According to r2SCAN, Cd2ClF3 in Cmcm has a Cd–F nearest-neighbor distance of 2.20 Å and a Cd–Cl nearest-neighbor distance of 2.52 Å.
At the r2SCAN+rVV10 level, MoTa2Te6 in Cm shows a Mo–Te nearest-neighbor distance of 2.75 Å and a Ta–Te nearest-neighbor distance of 2.78 Å.